With r2SCAN meta-GGA, we obtain for the (0001) surface of Mn3Ga4 [R-3m] (6.5 Å film) a density of states within about 0.2 eV of the Fermi energy of 0.560 states/eV per atom and a spin polarization near the Fermi level of -34.55 %.
Calculations on a neutral Gd vacancy (V_Gd) in GdAlO3 (gadolinium orthoaluminate) [#74] (40-atom supercell, referenced to the pure elements) with HSE06 hybrid DFT (remark: doubtful: it includes the strain energy of another functional's geometry) yield an E_form of 14.26 eV.